[r²SCAN] Li2Ni2TeO6 (C2/m) (remark: not the ground state): m_e* = 0.65 mₑ
[AM05] AlIn₂P₃ (Imm2, orthorhombic): m_h* (harmonic average over directions) = 0.238 mₑ
[mBEEF] Al₄In₂CdLa (P4/mmm, tetragonal): average volume per atom = 23.0 Å^3/atom
[WC] GaSr₂SiAs (P2₁/m, monoclinic) (remark: doubtful: it includes the strain energy of another functional's geometry): formation energy per atom = -0.62 eV atom⁻¹
[evGW@r2SCAN] CdPb4S5 (I4/mmm): calculated energy gap = 1.31 eV
[HSE] Al7N2P2As3 (Cm), on the lattice of Ga7N2P2As3: avg. NN distance r_NN = 2.196 Å, average Al-site bond length (first coordination sphere) = 2.247 Å
[PET-OMat-S (machine-learned potential)] MnHf₄ (Ibam, orthorhombic): bulk modulus B_0 = 86 GPa
[r²SCAN] Cs2InBiBr6 (Fm-3m): average volume per atom = 41.1 Å^3/atom
[r²SCAN] Zn₄Pd₃CuBa₂ (C222, orthorhombic), -1% uniaxial deformation along [100]: maximum first-shell bond length around palladium = 2.574 Å, average lateral strain = 0.386 %
[AM05] AlPt₂Cr (P4/mmm, tetragonal), with the lattice vectors of CrPt₂Ga: calculated energy gap = 0.00 eV
[r2SCAN+rVV10] SbOBr (P4/nmm): m_e* = 0.36 mₑ
[GGA-PBEsol] Cd₃Mg₂Se₃Te₂ (R3m, rhombohedral), ε_biax = -4.5% in the (10-10) plane, all other strains zero (remark: doubtful: the gap is so narrow that the bands may be inverted): m_h* (harmonic average over directions) = 0.232 mₑ
[PET-MAD-S 1.6+D3(BJ) (machine-learned potential)] Si₂HCl₅ (P2₁/c, monoclinic): average volume per atom = 26.2 Å^3/atom
[r2SCAN+rVV10] Ti₂W₂S₃Te₅ (P3m1, trigonal): average volume per atom = 23.3 Å^3/atom
[HSE] BiLiBa (P6₃/mmc, hexagonal): calculated minimum direct band gap = 1.157 eV, m_h* (harmonic average over directions) = 0.182 mₑ
[PET-OMat-S (machine-learned potential)] CuAu5 (C2/m): formation energy per atom = -0.02 eV atom⁻¹